Calculated properties

monoclinic yttrium pentaphosphide (YP5) (P2_1/m), yttrium-site calcium (Ca_Y), 1-in-6 replacement by DFT-r2SCAN → lattice parameter a 4.974 Å, length of lattice vector b 9.435 Å, cell parameter along the c axis 5.384 Å, ⟨dNN⟩ (dopant site, 8-fold coordination) 3.041 Å, ΔV_atom/V_atom 0.375 %